Task: estimate the r²SCAN result for Vac_N (q = 0) (site 3 of 3) in Ga5AlN5As (space group P3) (supercell size: 36 atoms, reference: pure elements).
Answer: energy of formation 3.22 eV

Task: estimate the r²SCAN result for Ru_i (q = 0) in intermetallic LaRuIn5 (space group P4/mmm) (supercell size: 28 atoms, reference: pure elements).
Answer: energy of formation 1.12 eV

Q: What does optPBE-vdW give for W_Zn (q = 0) in intermetallic W2Ir3Zn (space group P4/mmm) (supercell size: 24 atoms, reference: pure elements) (remark: doubtful: it includes the strain energy of another functional's geometry)?
A: The energy of formation is 0.97 eV.

Q: What does rev-vdW-DF2 give for Vac_Hf (q = 0) in HfTi3CrC5 (hafnium titanium chromium carbide) (space group R3m) (supercell size: 40 atoms, reference: pure elements) (remark: doubtful: it includes the strain energy of another functional's geometry)?
A: The energy of formation is 8.31 eV.